rVV10 gives Mo substituting for Nb in NbRu2Al (Fm-3m) (1 in 8) a D(E) averaged from about 0.4 eV below to about 0.4 eV above EF of 0.258 states/eV per atom. DFT-r2SCAN gives the N_O defect (site 3 of 6) in Ca7CuO12Pt2 (C2, No. 5) (1 of 24 replaced) a total spin moment ms of the cell of 1 Bohr magnetons and a maximum local spin moment of 0.623 Bohr magnetons. DFT-HSE06 gives ordered Cd0.75Zn0.25Te0.75Se0.25 (Cm, No. 8) (remark: doubtful: it includes the strain energy of another functional's geometry) an alloy formation enthalpy from the I-42m parent compounds Cd3ZnTe4 and Cd3ZnSe4 of 7.819 meV/atom. DFT-PBEsol predicts that platinum(III) bromide (C2/c, No. 15) (remark: doubtful) has a directionally averaged hole effective mass (harmonic mean) of 1.606 mₑ. DFT-r2SCAN predicts that MgNi6Ti5 (Immm, No. 71) has a heat of formation of -0.35 eV atom⁻¹. DFT-PBEsol gives O8Pb5Sn (P2/m, No. 10) an electron effective mass of 0.49 mₑ. DFT-r2SCAN gives the (100) CsCuF3 surface (I4/mcm, No. 140) (6.5 Å thick layer) (remark: doubtful) a D(E) averaged from about 0.2 eV below to about 0.2 eV above EF of 0.224 states/eV per atom. DFT-HSE06 gives MgCd3S2Te2 (Cm) a separation of the closest pair of atoms of 2.451 angstrom. DFT-r2SCAN gives the V_Ba^0 defect in As2BaSb (C2/m, No. 12) (32-site supercell) an average outward relaxation of the first-neighbor shell around the defect of -0.008 angstrom and a maximum host-atom displacement of 0.275 angstrom. DFT-PBEsol gives the (11-20) surface of Zn3Al (R-3m) (5.6 Å film) a surface energy γ of 0.93 J/m². DFT-PBEsol gives ordered Cd0.75Zn0.25S0.75Se0.25 (Cm, No. 8) a wavenumber of the lowest-lying optical phonon at the Brillouin zone centre (negative if imaginary) of 39.83 cm-1. PET-OMat-S (machine-learned potential) predicts that the Hf_Ti defect in AsRhTi (Pnma, No. 62) (1 of 8 replaced) has a substitution energy of -0.27 eV. DFT-PBEsol gives a neutral Al vacancy in TiFe3Al2 (P4/mmm) (24-atom cell) a D(E) averaged from about 0.4 eV below to about 0.4 eV above EF of 0.946 states/eV per atom, a spin polarization ratio near the Fermi energy of -38.71 %, a total spin moment ms of the cell of 8.917 Bohr magnetons and a maximum local spin moment of 1.752 Bohr magnetons. MGGAC predicts that the (110) Au2Y3Zn surface (P4/mmm, No. 123) (5.0 Å thick layer) has a vacuum work function of 3.48 eV. DD-RSH-CAM gives Rb2KTeH (P4/mmm) a calculated widest band gap in the vicinity of the Fermi level of 4.147 eV and a calculated gap between the highest occupied and lowest unoccupied levels of 4.147 eV. MACE-MPA-0 (machine-learned potential) gives In3PtSc4 (P4/mmm, No. 123) a volume per atom of 21.6 Å³ per atom. DFT-PBEsol gives H substituting for O in corundum-type V2O3 (R-3c) (8.33% H) a D(E) averaged from about 0.4 eV below to about 0.4 eV above EF of 0.590 states/eV per atom, a spin polarization ratio near the Fermi energy of 5.41 %, a total spin moment ms of the cell of 6.814 Bohr magnetons and a maximum local spin moment of 0.948 Bohr magnetons. DFT-HSE06 gives Cd2MgSSe2 (Immm, No. 71) a calculated smallest valence-to-conduction band gap at the same k-point of 1.328 eV. DFT-HSE06 gives the Ge_P defect in CsHNaP (P3m1, No. 156) (11.1% Ge doping) (remark: doubtful: the run may have ended in a false, metastable or unconverged electronic or spin state) a calculated widest band gap in the vicinity of the Fermi level of 0.702 eV and a calculated gap between the highest occupied and lowest unoccupied levels of 0.000 eV. DFT-r2SCAN gives AsCl6LiNaRb (R3, No. 146) a calculated band gap of 3.98 eV. HSEsol predicts that CTaZr (P2/m, No. 10) has a calculated band gap of 0.00 eV. DFT-PBEsol predicts that the P_Se^0 defect in La3PSe2 (Immm, No. 71) (30-atom supercell, referenced to the pure elements) has a formation energy of 0.79 eV. OFR2 predicts that Zr2WSi2 (P4/mbm) has a volume per atom of 16.8 Å³ per atom. PBEsol+DMFT gives the F_i^0 defect in MgNi2O4 (Cmcm, No. 63) (42-site supercell) a max. long-lived d moment (PM state) of 1.481 Bohr magnetons and a largest instantaneous d-electron local moment of 1.691 Bohr magnetons.